[ωB97X-D3(BJ)] gaseous TiMeF2⁺, singlet, cation of: difluoro(methyl)titanium: internuclear separation R(Ti–C) = 1.969 angstrom, Ti–F distance (center to ligand) = 1.706 angstrom, C–Ti–F angle = 106 deg, bond angle ∠(F–Ti–F) = 116 deg
[ωB97X-D3(BJ)] gaseous Ti(iPr)Cl3, name: trichloro(isopropyl)titanium: Ti–C distance (center to ligand) = 2.014 angstrom, Ti–Cl distance (center to ligand) = 2.185 angstrom, minimum C-Ti-Cl angle = 104 deg, widest C–Ti–Cl angle = 105 deg, smallest ∠(Cl–Ti–Cl) = 113 deg, widest Cl–Ti–Cl angle = 114 deg